| compound | symmetry | theory | volume [Å³/atom] |
|---|---|---|---|
| Ca2Se3 | No. 109 | PET-OMat-S (machine-learned potential) | 25.3 |